Calculations on the Li-Cu compound Li$_{3}$Cu [Pm$\bar{3}$m] with r2SCAN (remark: doubtful: it includes the strain energy of another functional's geometry) yield an alloy formation energy referenced to the Fm$\bar{3}$m phases of lithium and copper of 77.64 meV atom⁻¹.